Computed values

| Compound | Symmetry | Case | Theory | Remark | E_surf [J m⁻²] |
|---|---|---|---|---|---|
| Lu3AlO6 | Cmc21 | (221) surface | r²SCAN | may be polar | 1.4 |
| trigonal scandium mercury boride (Sc2HgB3) | No. 164 | (0001) slab | r²SCAN | - | 0.7 |
| trigonal CdH6N2O6P2 | No. 147 | (0001) slab | r²SCAN+D4 | - | 0.1 |
| cubic intermetallic TcFeAl2 | No. 225 | (110) slab | r²SCAN | - | 2.0 |
| orthorhombic nickel boride (Ni3B) | No. 62 | (301) slab, ISPIN = 1 | r²SCAN+rVV10 | - | 3.1 |
| orthorhombic intermetallic ZrIrAu | No. 63 | (001) slab | r²SCAN | - | 1.3 |
| trigonal rubidium oxide (Rb2O) | No. 164 | (0001) slab | r²SCAN+rVV10 | - | 0.1 |
| tetragonal AsB5P4 | No. 82 | (130) slab | r²SCAN+rVV10 | - | 2.3 |
| trigonal potassium zirconium platinum arsenide (KZr2Pt3As3) | No. 156 | (0001) slab | r²SCAN | - | 0.5 |
| rhombohedral thallium barium niobium oxide (TlBa2NbO6) | No. 148 | (02-21) slab | r²SCAN | - | 1.0 |
| tetragonal thallium titanium oxide (Tl4TiO4) | No. 82 | (211) slab | r²SCAN | - | 0.3 |
| rhombohedral Ni2P3Si3 | No. 148 | (02-21) slab, ISPIN = 1 | r²SCAN | - | 1.0 |
| orthorhombic tungsten cobalt phosphide (WCoP) | No. 62 | (210) slab, ISPIN = 1 | r²SCAN | - | 2.0 |
| YZn3P3 | P63/mmc | (0001) surface | r²SCAN | may be polar | 0.7 |
| tetragonal As4Mg2SiSn | No. 82 | (114) slab | r²SCAN+rVV10 | - | 0.8 |
| monoclinic gallium vanadium oxide (GaV3O9) | No. 15 | (111) slab | r²SCAN | may be polar | 0.7 |